When CoNiAgIr in Pmm2 is calculated with r2SCAN, the volume is 13.7 Å³/atom.
When ZnGa2SnN4 in Pmm2 is calculated with r2SCAN (remark: without LO-TO splitting), the highest zone-center phonon is 693 cm-1.
We ran r2SCAN on CdZn5Se6 in P3m1 and found that its volume is 23.7 Å³/atom.
We ran LDA on Cs2NaAlBr5F in I4mm (remark: doubtful: the cell and its end members may not have kept one structure) and found that its energy of mixing from Cs2NaAlF6 and Cs2NaAlBr6 in the Fm-3m structure is 8.263 meV/atom.
When NaBa4CuC2O10 in I-42m (at 3 gigapascals) is calculated with vdW-DF-C09, the calculated smallest direct gap is 1.646 eV.
We ran r2SCAN+rVV10 on TlCdFBr2 in P2_1/m (biaxially strained by +0.5% in the (001) plane) and found that its energy relative to the unstrained cell is 0.108 meV/atom and its mean in-plane stress, positive in tension is 0.152 GPa.
We ran PBEsol on CsCl2 in I4/mmm (-1% uniaxial strain along [100]) and found that its static dielectric constant is 9.2.
We ran PBEsol on Nb3MoV8 in P-4m2 and found that its bulk modulus is 208 GPa.
When delafossite silver indium oxide (uniaxially strained by +2% along [11-20], zero transverse strain) is calculated with HSE06, the calculated band gap is 1.60 eV. When unstrained AgInO2 (α, delafossite, R-3m) is measured, the band gap is 1.9 eV.
When zinc-blende BeSe in F-43m (+1.2% biaxial strain in the (111) plane) is calculated with LAK, the calculated band gap is 3.53 eV. In experiments on unstrained BeSe (adamantine, F-43m), the band gap is 4.3 eV (300 K).
When SrMgGa4 in P6/mmm is calculated with HSE06, the volume is 21.5 Å³/atom.
We ran r2SCAN on WPd3 in I4/mmm (using the NbPd3 cell parameters) and found that its lowest optical phonon at the zone centre (negative if imaginary) is 102.0 cm⁻¹.
We ran MS-PBEl on Hf3ZrTi2N6 in P-6m2 and found that its density of states within about 0.4 eV of the Fermi level is 0.281 states/eV per atom.
When Ca3CdRu2Zn6 in R3m is calculated with PBEsol, the density of states within about 0.4 eV of the Fermi level is 0.434 states/eV per atom, the shear modulus (Hill average) is 37.47 GPa, the Young's modulus (Hill average) is 98.09 GPa, the highest zone-centre vibration of the computed cell is 241.0 cm⁻¹, the energy of mixing from Ca2RuZn3 and Cd2RuZn3 in the R-3m structure is -31.77 meV/atom and the Poisson's ratio (Hill average) is 0.309.
When ordered Cd0.25Hg0.75O in Pm (biaxially strained by -1% in the (010) plane) is calculated with optB86b-vdW, the energy relative to the unstrained cell is 1.565 meV/atom and the mean in-plane stress, positive in tension is -1.502 GPa.
We ran HISS on barium orthogermanate in I4/mmm and found that its volume is 14.5 Å³/atom.
When Sn5Si3 in Pm is calculated with vdW-DF2, the calculated band gap is 0.00 eV.
We ran r2SCAN+D3(BJ) on InSbSe3 in Cmc21 and found that its lattice constant a is 3.951 Å, its lattice constant b is 19.79 Å, its lattice constant c is 6.823 Å, its density is 5.894 g/cm³ and its mean distance to the nearest neighbour is 2.718 Å. Experimentally, InSbSe3 (α, orthorhombic) has a density of 6.11 g/cm³ (calculated from lattice parameters).
We ran HSE06 on Hf3Pd3Cu2AuIn3 in Imm2 and found that its density of states within about 0.4 eV of the Fermi level is 0.315 states/eV per atom and its energy of mixing from HfPdCuIn and HfPdAuIn in the F-43m structure is 7.529 meV/atom.
When distrontium cuprate in Immm (-2% [001] uniaxial strain) is calculated with HISS, the density of states within about 0.2 eV of the Fermi level is 0.080 states/eV per atom, the energy relative to the unstrained cell is 3.473 meV/atom and the uniaxial stress, positive in tension is -3.989 GPa.
We ran vdW-DF3-opt2 on TaNb2N3 in P63/mmc and found that its density of states within about 0.4 eV of the Fermi level is 0.215 states/eV per atom.
We ran r2SCAN+SOC on HfZr3Pd2 in P4mm and found that its volume is 19.8 Å³/atom.
We ran PET-OMAD-S (machine-learned potential) on TaNb4Mo in Cmmm (-1% uniaxial strain along [100]) and found that its lowest optical phonon at the zone centre (negative if imaginary) is 108.3 cm⁻¹.
When ordered Cd2Sn0.5Ge0.5O4 in C2/m (biaxially strained by +1.5% in the (010) plane) is calculated with PBEsol, the lowest optical phonon at the zone centre (negative if imaginary) is 54.68 cm⁻¹.
We ran HSE06+BSE on Ag3ZrF7 in Cm (on the lattice of Ag3TiF7) and found that its binding energy of the lowest direct exciton is 1.383 eV and its energy of the lowest bright exciton is 2.604 eV.
We ran r2SCAN on OsSi4Sb4 in P1 and found that its formation energy is 0.05 eV/atom.
When Pd9CdIn2 in P-3m1 is calculated with r2SCAN, the density of states within about 0.4 eV of the Fermi level is 0.781 states/eV per atom, the highest zone-centre vibration of the computed cell is 196.5 cm⁻¹ and the energy of mixing from Pd3In and Pd3Cd in the Pm-3m structure is 0.189 meV/atom.
We ran r2SCAN on SrPtGe3 in I4mm and found that its formation energy is -0.66 eV/atom.
We ran PET-MAD-S 1.6+D3(BJ) (machine-learned potential) on Rb4TeHI in I4mm and found that its elastic constant C44 is 6.25 GPa, its highest zone-centre vibration of the computed cell is 636.5 cm⁻¹, its Poisson's ratio (Hill average) is 0.262, its longitudinal speed of sound in a polycrystal is 2.537 km/s, its transverse speed of sound in a polycrystal is 1.440 km/s and its elastic Debye temperature is 140.1 K.
When MnRhPtZn in F-43m is calculated with r2SCAN, the lowest optical phonon at the zone centre (negative if imaginary) is 153.5 cm⁻¹.
When BaMgIn3 in I-4m2 is calculated with PBEsol, the resistivity at 300 K is 31.5 μΩ cm.
When half-Heusler MgPtSn is calculated with HSE12, the volume is 20.7 Å³/atom.